Simulation summary

BaFeSi2O6 in P-1, #2 by r2SCAN+U => magnetic moment per atom 0.00 μ_B/atom
Hf2Ta6N7 in Fm-3m, #225 by DFT-r2SCAN => magnetic moment per atom 0.00 μ_B/atom
K2SnF6 (potassium hexafluorostannate) in Fm-3m, #225 by DFT-PBE => magnetic moment per atom 0.00 μ_B/atom
CsBi2O3I in R3m, #160 by r2SCANh => magnetic moment per atom 0.00 μ_B/atom